According to ωB97X-D3(BJ), gaseous InH3(AsH3)⁻ (doublet, rearranged, anion of: (arsine)trihydridoindium) has a Hirshfeld charge q(In) of 0.06 e and a Hirshfeld spin population on the In atom of 0.17.